The V_N-B_Al complex in AlN (charge -1, atom: N with 1 B at 1.55 Å and 3 Al at 1.90 to 1.94 Å, 1.5 Å from the defect) was studied in HSE06 ΔSCF on r²SCAN geometries (remark: such values missed their lab check), where its core-level N 1s binding-energy shift (relative to the perfect crystal) equals 0.02 eV.
The O_i-O_i complex in β-N4Si3 (P63/m, no. 176) (charge -2, on the N site with 3 Si at 1.73 to 1.74 Å, atom: N with 1 N at 1.45 Å and 2 Si at 1.67 to 1.90 Å, part of the defect) was studied in PBEsol ΔSCF on r²SCAN geometries (remark: such values missed their lab check), where its core-level N 1s binding-energy shift (relative to the mean over N's sites in the perfect crystal) equals -1.23 eV.